DFT results

r²SCAN+U run on BaCoTeO₆ (C2, no. 5) finished: rms displacement at 298 K (Te, a) = 0.061 Å, rms displacement at 298 K (Te, b) = 0.061 Å, rms displacement at 298 K (Te, c) = 0.075 Å, rms displacement at 298 K (O, a) = 0.088 Å, rms displacement at 298 K (O, b) = 0.089 Å, rms displacement at 298 K (O, c) = 0.094 Å
r²SCAN with HSE06 band edges run on wolframite-type indium vanadate (P2/c, no. 13), O self-interstitial (Oᵢ) finished: transition level below conduction band (0/-2) = 0.64 eV
DD-RSH-CAM run on CuZnGaSe3 (Cm), Cu vacancy finished: transition level above valence band (0/-1) = 0.47 eV, transition level below conduction band (0/-1) = 1.26 eV
DFT-r2SCAN run on Y₂NiAuAl₄ (Amm2, no. 38), Au-197 Mossbauer data finished: quadrupole splitting (Au) = 1.67 mm/s, field gradient Vzz (Au) = 15.7 ×10²¹ V/m², field gradient's asymmetry (Au) = 0.12
r²SCAN+rVV10 run on YNb6Cl18 (R-3) finished: energy above hull = 2 meV/atom, cohesive energy = 4.54 eV/atom, density = 3.41 g/cm³
r²SCAN+rVV10 run on BiMgAuTe₃ (P2₁/m, no. 11), Au-197 Mossbauer data finished: quadrupole splitting (Au) = 3.54 mm/s, field gradient Vzz (Au) = 30.1 ×10²¹ V/m², field gradient's asymmetry (Au) = 0.83
r²SCAN+rVV10 run on tetragonal niobium phosphide (001) deposited on cubic cesium tellurium bromide (100) finished: shortest distance across = 3.41 Å, interface dipole = 0.83 eV
r²SCAN+U run on CoAuF₅ (C2/c, no. 15) finished: quadrupole coupling size (Au) = 300 MHz, highest NQR line (Au) = 151 MHz
r²SCAN+rVV10 with HSE06 band edges run on cubic trimolybdenum silicide (110) contact on rhombohedral germanium telluride (112̄0) (remark: this method failed a lab check: a barrier's change between two metals on one substrate) finished: hole barrier = -0.13 eV
DFT-r2SCAN run on Y₃IrIn₅ (P6̄2m, no. 189), Ir-193 Mossbauer data finished: quadrupole splitting (Ir) = -0.08 mm/s, field gradient Vzz (Ir) = -0.50 ×10²¹ V/m², field gradient's asymmetry (Ir) = 0.00
r²SCAN+SOC run on VNiRh2 (P4/mmm) finished: orbital moments (spins along c, Rh) = 0.021 μB, orbital moments (spins along a, Ni) = 0.033 μB, orbital moments (spins along a, Rh) = 0.023 μB
DFT-r2SCAN run on Pt₃Ga₂ (P6₃/mmc, no. 194) finished: field gradient Vzz (Pt) = -21.1 ×10²¹ V/m², field gradient's asymmetry (Pt) = 0.69
r²SCAN+SOC run on aluminum monoxycarbide (R3̄m, no. 166) (remark: The undoped crystal's own electrons and holes change the coefficient by 10 μV/K or more up to 10¹⁸ per cm³ at 900 K, and the second set's often at heavier doping and lower temperature too. Those values hang on the gap, and on giving electrons and holes the same relaxation time. r2SCAN usually makes a gap too narrow. HSE06 gives these bands a gap of 1.76 eV) finished: undoped carriers of each sign (600 K) = 5.2e+14 per cm³
r²SCAN with HSE06 band edges run on MgAl₂TiO₆ (R3, no. 146), Sc substituting for Mg (Sc_Mg), at the allowed chemical potentials that minimize its formation energy (remark: further charges may be stable) finished: formation energy with Fermi level in mid gap = -1.03 eV
r²SCAN+SOC run on Zr3Al4C6 (R-3m), holes (remark: The undoped crystal's own electrons and holes change the coefficient by 10 μV/K or more up to 10²¹ per cm³ at 300 K, up to 10²¹ at 600 K and up to 10²¹ at 900 K, and the second set's often at heavier doping and lower temperature too. Those values hang on the overlap, and on giving electrons and holes the same relaxation time. r2SCAN can close a real gap. HSE06 gives these bands no gap) finished: highest power factor over relaxation time (300 K) = 0.40 ×10¹⁰ W/(m K² s)
r²SCAN with HSE06 band edges run on strontium peroxide (C2/c, no. 15), Cl substituting for O (Cl_O), chemical potential limit: equilibrium with host decomposition phases finished: formation energy with Fermi level at valence band top (charge +1) = 0.44 eV
DFT-r2SCAN run on Ta₄Nb₅Au (P4/mmm, no. 123), Au-197 Mossbauer data finished: quadrupole splitting (Au) = -1.58 mm/s, field gradient Vzz (Au) = -14.9 ×10²¹ V/m², field gradient's asymmetry (Au) = 0.00
DFT-r2SCAN run on Rb₄CmF₁₀ (P1̄, no. 2) finished: net moment = 4 μB per formula unit
r²SCAN+rVV10 shifted to the HSE06 gap run on LaAsOSe2 (P4/nmm) finished: onset of direct absorption at 10 per μm = 0.68 eV, direct absorption at 589 nm = 62 per μm
r²SCAN+rVV10 run on Cs₂Hg₂ThI₆ (C2/m, no. 12) finished: quadrupole coupling size (Hg) = 67.7 MHz, highest NQR line (Hg) = 34.1 MHz
DFT-r2SCAN run on SrNb₂Ir₂ (I4/mmm, no. 139) finished: field gradient Vzz (Ir) = -28.7 ×10²¹ V/m², field gradient's asymmetry (Ir) = 0.00, quadrupole coupling size (Ir) = 567 MHz, highest NQR line (Ir) = 283 MHz
r²SCAN+rVV10 run on Li3NpCl8 (R-3m) finished: field gradient Vzz (Li) = -0.24 ×10²¹ V/m², field gradient's asymmetry (Li) = 0.05, quadrupole coupling size (Li) = 0.229 MHz, highest NQR line (Li) = 0.115 MHz
r²SCAN with HSE06's shift run on amorphous Sb37Se63 finished: theoretical Tauc gap = 1.465 eV, refractive index at 1550 nm = 3.163
DFT-r2SCAN run on Ba6Pd2N (P21/c) finished: spin polarisation at Fermi level = -13 %